First-principles data

| Crystal | Space group | Case | Functional | Magnetic moment [Bohr magnetons per atom] | experimental value |
|---|---|---|---|---|---|
| Zr2FeSe2S2 | Cm | +1% biaxial strain in the (001) plane, other dimensions held | DFT (PBE) | 0.3 | - |
| Cr3V2O8 | P2_1 | - | r2SCAN meta-GGA | 0.9 | - |
| Nb6Co7 μ phase | - | +2% biaxial strain in the (0001) plane | DFT (PBEsol) | 0.1 | - |
| MnAu2 | I4/mmm | -1.5% biaxial strain in the (001) plane | AM05 | 1.3 | unstrained MnAu2 (I4/mmm): saturation moment per atom = 1.16 μB (in a saturating field, field-induced ferromagnetic state, above 20 kOe) |